Simulation summary

crystal	symmetry	functional	remark	energy of formation [eV per atom]
chalcopyrite AgInS2	I-42d	BEEF-vdW	-	-0.5
rubidium platinum arsenide (Rb4PtAs2)	R-3m, rhombohedral	DFT-r2SCAN	-	-0.5
CoUPbBaO6	F-43m, cubic	DFT-HSE06	doubtful: it includes the strain energy of another functional's geometry	-2.3
Sc5GeTe5	C2/m, monoclinic	DFT-HSE06	doubtful: it includes the strain energy of another functional's geometry	-1.3
silver palladium oxide (Ag2PdO2)	C2/m, monoclinic	DFT (LDA)	doubtful: it includes the strain energy of another functional's geometry	-0.4
Ir2Sb2TeS	P21, monoclinic	MS2	doubtful: it includes the strain energy of another functional's geometry	-0.4
Zr4Zn6AlSn5	Fmmm	DFT-PBEsol	-	-0.3
GaIn2As2Sb	Pm, monoclinic	WC	doubtful: it includes the strain energy of another functional's geometry	-0.2
B8P2As2Bi3Sb	Pm	revTPSS	doubtful: it includes the strain energy of another functional's geometry	0.4
YCu4As2	P42/mnm	DFT-r2SCAN	-	-0.5
potassium indium fluoride (K3InF4)	R3m, rhombohedral	DFT-PBEsol	-	-2.4
Zr-Pt compound ZrPt8	I4/mmm, tetragonal	DFT-PBEsol	-	-0.5
beryllium mercury telluride (BeHg4Te5)	Cm, monoclinic	DFT-HSE06	-	-0.3
tantalum ruthenium cobalt silicide (Ta2RuCoSi2)	R-3m, rhombohedral	PET-OMat-S (machine-learned potential)	-	-0.2
Ta-Ti-In compound TaTi5In2	I4/mmm, tetragonal	PET-OMAD-S (machine-learned potential)	-	-0.1
Sn2Pb3S2Se3	R3m, rhombohedral	DFT (LDA)	doubtful: it includes the strain energy of another functional's geometry	-0.5